Calculated properties

SrAg3O4 (Pm-3n) / Meep, on r²SCAN / wire-grid polarisation extinction ratio for 248 nm light 19.5 dB / wire grid polarizer transmission (248 nm) 49 %
hexagonal CaHgSn (P63mc, #186) / Meep, on r²SCAN+rVV10 / wire-grid polarisation extinction ratio for 248 nm light 19.0 dB / wire grid polarizer transmission (248 nm) 47 %
tetragonal PrAsSe (P4/nmm, #129) / Meep, on r²SCAN+rVV10 / wire-grid polarisation extinction ratio for 248 nm light 42.5 dB / wire grid polarizer transmission (248 nm) 40 %
orthorhombic LiCrTiO4 (lithium chromium titanium oxide) (Imma, #74) / Meep, on r²SCAN+U with the gap of HSE06 / wire-grid polarisation extinction ratio for 248 nm light 4.3 dB / wire grid polarizer transmission (248 nm) 86 %
cubic As5Se8 (F-43m, #216) / Meep, on r²SCAN+rVV10 / wire-grid polarisation extinction ratio for 248 nm light 28.5 dB / wire grid polarizer transmission (248 nm) 48 %
O'3-sodium nickel dioxide, gap: G0W0, wavelength: 248, period: 100, width: 30, height: 150 / Meep, on r²SCAN+U with the gap of VASP's G₀W₀@r²SCAN / wire-grid polarisation extinction ratio for 248 nm light 15.9 dB / wire grid polarizer transmission (248 nm) 44 %
PdTeI (P42/mmc) / Meep, on r²SCAN+rVV10 / wire-grid polarisation extinction ratio for 248 nm light 9.6 dB / wire grid polarizer transmission (248 nm) 50 %
tetragonal La2ZnSnBi3 (P-4m2, #115) / Meep, on r²SCAN / wire-grid polarisation extinction ratio for 248 nm light 24.0 dB / wire grid polarizer transmission (248 nm) 50 %